Computed values

DFT (r2SCAN) run on CuIrO2 (copper iridium oxide) [Cm], spin-paired calculation finished: volume = 11.3 Å³ per atom
DFT (r2SCAN) run on FeHf2ZrN5 (iron hafnium zirconium nitride) [Cm] finished: volume = 12.0 Å³ per atom
DFT (r2SCAN) run on MnCoNi2Al2 [P4/mmm] finished: volume = 11.9 Å³ per atom
DFT (r2SCAN) run on Mg3N2 (magnesium nitride) [Pn-3m], spin-paired calculation finished: volume = 12.5 Å³ per atom
r²SCAN+rVV10 run on Si3S7 [P1] finished: volume = 25.2 Å³ per atom
r²SCAN+rVV10 run on Mg2Sc2Se5 (magnesium scandium selenide) [C2/m] finished: volume = 22.3 Å³ per atom
DFT (r2SCAN) run on (NH4)5KTa6Cl20 [Cm] finished: volume = 18.1 Å³ per atom
DFT (r2SCAN) run on KMn2Zn2P3 (potassium manganese zinc phosphide) [R-3m] finished: volume = 20.1 Å³ per atom
r²SCAN+rVV10 run on MgCoS2 (magnesium cobalt sulfide) [P21/c] finished: volume = 20.6 Å³ per atom
r²SCAN+U run on BaNiInO4 (barium nickel indium oxide) [Pmmn] finished: volume = 14.9 Å³ per atom
r²SCAN+rVV10 run on Bi2SnS5 [P21/m] finished: volume = 24.8 Å³ per atom
DFT (r2SCAN) run on Be2B2O5 [Cmc21] finished: volume = 7.2 Å³ per atom
DFT (r2SCAN) run on Co3C2 (cobalt carbide) [Immm] finished: volume = 9.7 Å³ per atom
r²SCAN+rVV10 run on Bi2InTe3 (bismuth indium telluride) [P3m1] finished: volume = 34.6 Å³ per atom
DFT (r2SCAN) run on HfTaCo2 [Fm-3m] finished: volume = 15.1 Å³ per atom
r²SCAN+U run on MnFe3O2(PO4)2 [C2] finished: volume = 11.3 Å³ per atom
DFT (r2SCAN) run on NiScO2 (nickel scandium oxide) [C2/m] finished: volume = 12.6 Å³ per atom
r²SCANh run on Lu2MgTaO5N [P21] finished: volume = 11.2 Å³ per atom
hybrid DFT (HSE06) run on MgNi3CoMnO7 [C2/m] finished: volume = 9.6 Å³ per atom
DFT (r2SCAN) run on YFe3Si2 [P6/mmm] finished: volume = 14.3 Å³ per atom
DFT (r2SCAN) run on Mg3MoN4 [P-1] finished: volume = 10.8 Å³ per atom
DFT (r2SCAN) run on Cd3Cr9S16 (cadmium chromium sulfide) [P-4m2] finished: volume = 19.1 Å³ per atom
r²SCAN+rVV10 run on Mo2SeS3 [P3m1] finished: volume = 18.7 Å³ per atom
DFT (r2SCAN) run on SrCu2F6 (strontium copper fluoride) [C2/c] finished: volume = 13.2 Å³ per atom